First-principles data

| formula | symmetry | case | theory | remark | result |
|---|---|---|---|---|---|
| MoCl$_3$⁻ + Cl dissociation channel of isolated MoCl$_4$⁻ | - | - | ωB97M-V//ωB97X-D3(BJ) | not checked against measurements | E$_{diss}$ at 0 K 3.71 eV |
| chlorine-terminated Si(001)-2×1 surface, in-plane strain −3.0% (positive = tensile) | - | reaction C (second layer) + Si (top layer) → C (top layer) + Si (second layer) (direct exchange between the top two layers; the two bonded atoms swap places directly, with no adatom or vacancy to help), 2.22 nm² surface cell | r2SCAN+rVV10 | not checked against measurements | activation barrier 3.70 eV; reverse barrier relative to an intermediate state 2.33 eV |
| 2H-WSe$_2$ | P6$_3$/mmc | Sn incorporated on the Se sublattice | DD-RSH-CAM | - | emission linewidth at 300 K for electron capture by the 0 charge state 0.20 eV |
| reaction H2* → 2 H* on Al-terminated RuAl(100) precovered with 7.4 Al per nm² | - | surface cell area 1.07 nm² | harmonic transition-state theory on RPBE//rev-vdW-DF2 | - | lg(k$_{rev}$/s⁻¹) at 300 °C, site-normalised, unit coverages 9.3; log10 of the reaction probability per gas-surface collision at 300 °C -8.4 |
| the reaction Ni(CO)3* → Ni(CO)2* + CO* on Ni/Si-terminated NiSi(111) | - | - | harmonic transition-state theory on rev-vdW-DF2 | this method missed its lab check on barriers | log₁₀ of the forward rate constant k$_f$ (s⁻¹) at 200 °C 12.5; log₁₀ of the forward rate constant k$_f$ (s⁻¹) at 300 °C 12.5; log₁₀ of the forward rate constant k$_f$ (s⁻¹) at 400 °C 12.5; lg(k$_{rev}$/s⁻¹) at 300 °C, site-normalised, unit coverages 9.1 |
| the reaction Ta((CH3)3CN)(N(CH3)2)* → Ta(N(CH3)2)* + (CH3)3CN* on Si-terminated TaSi2(10-12) | - | - | harmonic transition-state theory on rev-vdW-DF2 | this method missed its lab check on barriers | log₁₀ of the forward rate constant k$_f$ (s⁻¹) at 200 °C -3.4; log₁₀ of the forward rate constant k$_f$ (s⁻¹) at 300 °C -0.5; log₁₀ of the forward rate constant k$_f$ (s⁻¹) at 400 °C 1.5; lg(k$_{rev}$/s⁻¹) at 300 °C, site-normalised, unit coverages 2.4 |
| NMe3 adsorbed on hydroxylated α-Al2O3(0001), with 15.3 bridging OH per nm² | - | not dissociated, surface concentration 0.73E14 cm-2 | r2SCAN+rVV10 | - | adsorption-induced deformation energy of the surface 0.04 eV; E$_{def}$(adsorbate) 0.01 eV; interaction energy of the strained adsorbate and surface in the distortion/interaction analysis -0.70 eV; non-local van der Waals contribution to the adsorption energy -0.28 eV |
| extra Na atom in organosilicate low-k glass (SiCOH) with one methyl group bonded to each Si | - | charge state q = 0, arithmetic mean over cells | r²SCAN | the glass is a bond-switching model | atoms-in-molecules charge of Na in the pre-migration state 0.44 e; total magnetization at the starting point of the migration path 1 μ_B; shortest interatomic distance to Na in the initial state of migration 2.46 Å; deformation energy of the glass, initial site of the hop 0.13 eV |
| amorphous InGaZnO_x (In/Ga/Zn molar ratio 1/1/4) | - | O atom (neighbours Ga at 1.89 Å (which has 4 O), Zn at 1.96 Å (4 O), Zn at 2.04 Å (4 O), Zn at 2.09 Å (5 O); 2.46 Å from the defect) at an O vacancy (charge +2; the missing O was bonded to 1 In and 3 Zn; nearest metals Zn at 2.0 Å, Zn at 2.3 Å, In at 2.4 Å, Zn at 2.6 Å and Zn at 3.3 Å), broadened by 1 eV, energy scale aligned to the experimental peak of ZnO | r2SCAN with half a core hole | such values missed their lab check; a learned potential made the glass | O K-edge XANES onset energy at σ = 0.25 Mb 532.23 eV; O K-edge XAS centroid (528–548 eV) 538.78 eV; photon energy of the 1st of 2 absorption maxima at the oxygen K edge 535.7 eV; photon energy of O K-edge absorption peak 2 of 2 543.0 eV |
| gas-phase reaction RuO4 + SiH3OH → RuO3(OSiH3)(OH) | - | second reactant: a molecular model of a lone silanol, in its smallest model; surface modeled: silica | ωB97M-V//ωB97X-D3(BJ) | not checked against measurements | Δ‡H at 298 K (singlet PES, referenced to separated reactants) 119.1 kJ mol⁻¹ |
| a-InGaZnO$_4$ obtained at a quenching rate of 3 K ps⁻¹ | - | O atom (bonded to 3 In and 1 Ga; 2.74 Å from the defect) at interstitial H (charge +1; as a hydroxyl; nearest metals Ga at 2.3 Å, In at 2.5 Å, In at 2.8 Å, In at 3.1 Å and Zn at 3.2 Å) | HSE06 on r2SCAN geometries | such values missed their lab check; a learned potential made the glass | ¹⁷O C_Q -1.83 MHz |
| gas-phase negative ion formation via e⁻ + Nb(O)H2 → NbH2⁻ + O | - | - | B2GP-PLYP-D3(BJ)//ωB97X-D3(BJ) | not checked against measurements | thermochemical onset at 0 K 7.13 eV |
| hydroxylated monoclinic HfO2(-111), with 2.3 terminal OH and 2.3 bridging OH per nm² | - | reaction O-H* + HfCl4 → O-HfCl3* + HCl, 1.31 nm² cell, gas at 10 Pa | transition-state theory on optB88-vdW//r2SCAN+rVV10 | r2SCAN+rVV10 missed its lab check on sticking probabilities; the saddle may be that of another motion; with estimated vibrations | log10 of the net rate per site in s⁻¹ at 150 °C, for this reaction in the absence of competing ones 3.6; log10 of the net rate per site in s⁻¹ at 250 °C, for this reaction in the absence of competing ones 4.1; log10 of the net rate per site in s⁻¹ at 350 °C, for this reaction in the absence of competing ones 4.1; log10 of the net rate per site in s⁻¹ at 450 °C, for this reaction in the absence of competing ones 4.0 |
| Hf(NH$_2$)$_3$⁺ + NH$_2$⁻ channel in the electron-impact ion-pair dissociation of gas-phase Hf(NH$_2$)$_4$ | - | - | PBE0-D3(BJ)//ωB97X-D3(BJ) | not checked against measurements | thermochemical onset at 0 K 9.67 eV |
| orthorhombic PtSi | Pnma | B interstitial | r²SCAN | not checked against measurements; the crystal distorts easily, so it may depend on the cell; a host atom left its site as it relaxed | formation energy relative to the most stable B site in the extreme Pt-rich limit, where a native defect has zero formation energy 1.99 eV; formation energy relative to the most stable B site in the extreme Si-rich limit, where a native defect has zero formation energy 2.06 eV; E$_f$ − E$_f$,min for B sites at mid-range chemical potentials 1.79 eV |
| interfacial B at coincident Mo(110)/w-AlN(000$\bar{1}$) (N-terminated) | - | substituting for Mo 0.3 Å from the interface plane, one solute atom per 0.84 nm², matched at 6:5 surface cells, rotated by 19.5°, AlN strained by 1.4% and -0.6% | r²SCAN | not checked against measurements; an idealized interface, with no sites tried inside the AlN; the solute relaxes over 1 Å off that site | solute trapping energy relative to an interstitial site in bulk Mo, negative if trapped -0.83 eV |
| gaseous triethoxoaluminium (Al(OEt)3) | - | C atom (bonded to 3 H and C; one of 3 alike), isolated molecule | r2SCAN on r2SCAN+rVV10 geometries | - | ground-state q$_{Bader}$(C) 0.01 e; Bader charge on core-ionised C, counting the hole's positive charge -1.10 e |
| bond scission of adsorbed HCHO that gives CH$_2$* and O* on molybdenum (321) | - | - | RPBE//rev-vdW-DF2 | - | activation energy (E$_a$) relative to the adsorbed reactant state 0.44 eV; E$_{TS}$ relative to the gas-phase reactant -1.32 eV |
| gas-phase ion-pair dissociation e⁻ + RhF$_4$ → RhF$_3$⁺ + F⁻ + e⁻ | - | - | CCSD(T)//ωB97X-D3(BJ) | not checked against measurements; a ground state's spin is unsure | thermochemical onset at 0 K 10.90 eV |
| the aqueous oxidation of the Si-Si bond of SiH2(OH)-SiH2BH3⁻ (a cluster model of boron-doped silicon) by peracetic acid | - | 3 further explicit waters, etchant at 1 mol/L, multistep oxidation | ωB97M-V/SMD//B3LYP-D4 | this method missed its lab check | Δ‡G at 25 °C (greatest increase from the reactants or any preceding local minimum) 96.5 kJ mol⁻¹; log₁₀(k$_{TST}$/s⁻¹) per bond (25 °C, [etchant] = 1 M) -4.1; log10 k$_{Eyring}$ (second order, per bond, k in L mol⁻¹ s⁻¹, dilute limit, 25 °C) -4.1 |
| O dangling bond (backed by two Al) near the interface of amorphous Al$_2$O$_3$ on monolayer MoS$_2$ | - | a-Al$_2$O$_3$ side of interface 1, d = 1.7 Å | TASK | one site in one model; shallow levels aren't counted | thermodynamically stable charge state over the entire 1L-MoS$_2$ band gap -1 e |
| beta-Si$_3$N$_4$ | - | B incorporated on the N sublattice, 1 × 10²⁰ cm⁻³ neutral defects at N sites (Wyckoff 2c, threefold axis), with B relaxing away from the lattice site | PBEsol (partly with r2SCAN force constants) + T-matrix and Boltzmann transport | the same calculation in r2SCAN missed its lab check; this method makes the pure crystal's conductivity far too high | κ$_L$ (⊥ c, 300 K) 79.9 W/(m K); κ$_L$ ∥ c at 300 K 162 W/(m K) |
| first transition state in the aqueous cleavage of the Si-O bond of Si(CH3)2-O in the ring Si(CH3)2O(SiH2O)2 (a cluster model of a low-k organosilicate) by HF | - | 3 further explicit waters, etchant at 1 mol/L, associative path; at this point: Si-F forms and 2 H transfers | ωB97M-V/SMD//B3LYP-D4 | - | Si–O(leaving group) Wiberg bond index 0.48; intrinsic atomic orbital (IAO) charge on the Si center 1.66 e; IAO partial charge of the leaving oxygen atom -1.03 e; WBI(Si–F, forming) 0.35 |
| methylated a-SiO$_2$ (SiOCH model) with 2.8 Si-CH$_3$ and 1.4 OH per nm² | - | reaction O-H* + Ru(dmbd)(CO)3 → O-Ru(CO)3(dmbd·H)* (Ru(dmbd)(CO)3 = tricarbonyl(2,3-dimethylbutadiene)ruthenium) at a full inhibitor layer of (dimethylamino)trimethylsilane (bound by SiMe3(NMe2) + H* → SiC3H9* + C2H7N; 0.7 per nm²), 1.45 nm² supercell | optB88-vdW//r2SCAN+rVV10 | not checked against measurements; an unconfirmed saddle; one patch of a glass that a learned potential made; the slab may have a lower form | E$_{TS}$ relative to the separated reactants 1.02 eV; E$_{TS}$ − E$_{IS}$, with the adsorbed state as initial state (IS) 1.81 eV; increase in TS energy caused by the inhibitor, relative to the uninhibited surface, each at its best site 0.72 eV |
| TiBr$_4$* on γ-TiAl(110) with Al termination | - | - | rev-vdW-DF2 | - | adsorption zero-point energy difference, adsorbed minus free state 0.01 eV; net Bader charge of the adsorbate -1.62 e; adsorption-induced work function change at a coverage of one adsorbate per 1.37 nm² 0.40 eV; maximum harmonic vibrational wavenumber of the adsorbate 239 cm^-1 |
| zinc-blende GeSi | F-43m | Zn on Ge's site, ordered model, charge -2, no free-carrier scattering, 1e20 defects/cm³ | PBEsol (partly with r2SCAN force constants) + T-matrix and Boltzmann transport | the same calculation in r2SCAN missed its lab check on dopants that give free carriers; the real, disordered material conducts heat much less well | lattice thermal conductivity at 300 K with defect scattering from the mass difference only 107 W/(m K); LTC at 300 K with the defect modelled solely by changes in interatomic force constants 72.2 W/(m K) |
| hydrogen-terminated Si(001)-2×1 surface, in-plane strain +3.0% (positive = tensile) | - | reaction Si3H8(g) + H* → SiH3* + Si2H6(g) (exchange with a surface group; the molecule's Si atom gives one of its own H atoms to the leaving group, and takes the surface's) at a surface Si atom, 2.51 nm² surface cell | RPBE//r2SCAN+rVV10 | not checked against measurements | surface reaction barrier from the adsorbed reactant, E$_{act}$ 1.60 eV; E$_{TS}$ relative to separated reactants 2.01 eV; reverse barrier from the adsorbed products 1.83 eV; max(E$_j$ − E$_i$) over all states i and later states j of the reaction path, including the desorbed state 2.01 eV |
| Rh(C2H4)2Cp adsorbed on Si-terminated MnP-type RhSi(011) (axes b < a < c) | - | - | detailed balance with unit sticking on r2SCAN+rVV10//rev-vdW-DF2 | the same calculation in rev-vdW-DF2 missed its lab check on binding energies | log10(k$_d$/s⁻¹) for desorption at 200 °C 6.9; log10(k$_d$/s⁻¹) for desorption at 300 °C 8.8; log10(k$_d$/s⁻¹) for desorption at 400 °C 10.1 |
| polar orthorhombic Hf$_{0.5}$Zr$_{0.5}$O$_2$ containing Si on 3.12% of cation sites and uncompensated V_O on 1.56% of O sites | - | σ = 0, single SQS configuration, Zr$_{16}$Hf$_{15}$SiO$_{63}$ | r2SCAN+rVV10 | - | average volume per cation 33.51 Å³; average polar anion displacement relative to the fluorite structure 0.267 Å |
| RuH$_2$(PF$_3$)$_4$/SiH$_4$ thermal ALD process for RuSi on Ru/Si-terminated RuSi(110) (CsCl structure) | - | doses: 10 Pa for 2 s then 100 Pa for 10 s, with 5 s purges | a mean-field microkinetic model on r2SCAN+rVV10//rev-vdW-DF2 (worse than guessing on published processes) | this model missed its lab check; growth from the precursor alone may be false; unlimited, CVD-like growth from an endless supply of gas, off the film's composition | net number of Ru atoms deposited per unit area per cycle at 300 °C 2.7 atoms/nm²; net number of Si atoms deposited per unit area per cycle at 300 °C 4.0 atoms/nm² |
| fluorinated β-Ga2O3(010), with 2.9 terminal F and 8.7 bridging F per nm² | - | etch step *GaF3 + HF(g) → *GaF3-F + H (on 1 O) (HF splitting its H-F bond), 1.37 nm² cell | HSE06-D3(BJ)//r2SCAN+rVV10 | not checked against measurements; the surface is metastable, as it has a lower form | E(TS) − E(adsorbed reactants) 1.10 eV; TS energy relative to isolated reactants -0.08 eV; activation energy of the reverse reaction 0.71 eV |
| cubic Pt | Fm$\bar{3}$m | Pt-site Se at the (111) ISF | r²SCAN | - | net atomic charge of Se from Bader analysis, site nearest the fault plane 0.24 e; d$_{min}$(Se–X) at the site nearest the fault plane, X = any neighboring atom 2.424 Å; Bader charge on Se in the bulk-like region far from the fault 0.27 e; Se nearest-neighbour distance far from the fault plane 2.498 Å; relaxation volume at a bulk-like site far from the fault plane 3.8 Å³ |